LaMnCoGe2 [I-4m2, tetragonal] by DFT-LDA (remark: doubtful: it includes the strain energy of another functional's geometry) => energy of mixing ΔE_mix (reference states: LaMn2Ge2 and LaCo2Ge2, both in space group I4/mmm) -13.91 meV per atom